Simulation summary

| Crystal | System | Method | Remark | Vacuum-level shift upon adsorption (vs. the adsorbate-free surface) [eV] |
|---|---|---|---|---|
| α-cristobalite SiO2(101) with 4.9 single silanols per nm² | adsorbed product of the step O-Hf(NEtMe)3* → O-Hf(NEtMe)(NMeCHMe)* + HNEtMe (earlier: Hf(NEtMe)4 binds at O-H and loses NEtMe as HNEtMe), coverage 0.61 per nm² | r2SCAN on r2SCAN+rVV10 geometries | the product may have lower forms | -0.11 |